When MgBe2Se3 in Cc is calculated with r2SCAN meta-GGA, the powder SHG coefficient is 3.00 pm/V, the d_max for E(2ω) ∥ E(ω) is 4.39 pm/V and the Miller's delta is 0.042 pm/V. We ran r2SCAN meta-GGA on ordered Mg0.25Zn0.75S in Pm and found that its powder SHG coefficient is 4.08 pm/V, its d_max for E(2ω) ∥ E(ω) is 6.78 pm/V and its Miller's delta is 0.067 pm/V. We ran r2SCAN meta-GGA on Cu2Ga2Te3S in C2 and found that its powder SHG coefficient is 106 pm/V, its d_max for E(2ω) ∥ E(ω) is 156 pm/V and its Miller's delta is 0.117 pm/V. When Zn2TeS in P-4m2 is calculated with r2SCAN meta-GGA, the powder SHG coefficient is 19.5 pm/V, the d_max for E(2ω) ∥ E(ω) is 26.7 pm/V and the Miller's delta is 0.104 pm/V. When BaSrMgTeO6 in F-43m is calculated with r2SCAN meta-GGA, the powder SHG coefficient is 0.34 pm/V, the d_max for E(2ω) ∥ E(ω) is 0.46 pm/V, the n is 1.898 and the Miller's delta is 0.019 pm/V. We ran r2SCAN meta-GGA on ordered Cd0.5Zn0.5Te in Cm and found that its powder SHG coefficient is 31.1 pm/V, its d_max for E(2ω) ∥ E(ω) is 63.2 pm/V and its Miller's delta is 0.113 pm/V. We ran r2SCAN meta-GGA on BaSi6ON8 in Imm2 and found that its powder SHG coefficient is 0.82 pm/V, its d_max for E(2ω) ∥ E(ω) is 1.43 pm/V and its Miller's delta is 0.031 pm/V. We ran r2SCAN meta-GGA on potassium thioarsenite in P213 and found that its powder SHG coefficient is 0.43 pm/V, its d_max for E(2ω) ∥ E(ω) is 0.58 pm/V, its n is 1.864 and its Miller's delta is 0.028 pm/V. When ordered MgTe0.8S0.2 in P3m1 is calculated with r2SCAN meta-GGA, the powder SHG coefficient is 3.77 pm/V, the d_max for E(2ω) ∥ E(ω) is 5.79 pm/V and the Miller's delta is 0.069 pm/V. We ran r2SCAN meta-GGA on SrCaNF in R3m and found that its powder SHG coefficient is 8.06 pm/V, its d_max for E(2ω) ∥ E(ω) is 12.1 pm/V and its Miller's delta is 0.257 pm/V. We ran r2SCAN meta-GGA on BaSi2O2N2 in Cmc21 and found that its powder SHG coefficient is 1.06 pm/V, its d_max for E(2ω) ∥ E(ω) is 1.65 pm/V and its Miller's delta is 0.061 pm/V. When Zn3GaB6PO12 in R3m is calculated with r2SCAN meta-GGA, the powder SHG coefficient is 0.65 pm/V, the d_max for E(2ω) ∥ E(ω) is 0.99 pm/V and the Miller's delta is 0.042 pm/V.